r2SCAN+rVV10 gives the Br_O defect in α-molybdic oxide [Pnma] (Wyckoff position 4c, coordinated by 1 Mo at an average distance of 1.67 Å) a net atomic charge of Br from Bader analysis, defect charge state +1 of -0.15 e.